The H_i-V_O complex in rock-salt MgO (defect charge of +1) was studied in DFT (r2SCAN) (remark: such values missed their lab check; the H fills the vacancy), where its O 1s binding-energy shift from the defect-free crystal in the initial-state approximation (average of 9 atoms 2.9 Å from the defect center) equals 0.51 eV.